DFT results

rev-vdW-DF2 predicts that an antiparallel bilayer of Sb2Te3 in AbCaB CbAcB stacking (sites lettered from the bottom, anions in capitals) (remark: not checked against measurements; sensitive to the choice of valence shells) has a vertical distance between the nearest atomic planes of adjacent layers of 2.900 Å.
TASK gives interstitial H near the interface of HfO2/SiO2 on Si0.75Ge0.25(001) strained to Si (1.4 Å into the amorphous SiO2 from interface 4, the lower (001) face of Si0.75Ge0.25 against SiO2, bonded to 1 Si at charge +1, bonded to 1 Si at charge -1) (remark: one site in one model; its rebonding leaves an atom further out short of a bond; the same calculation in HSE06 missed its lab check) a disproportionation energy U_eff for 2 D^q → D^(q+1) + D^(q−1), q = 0 of 0.58 eV.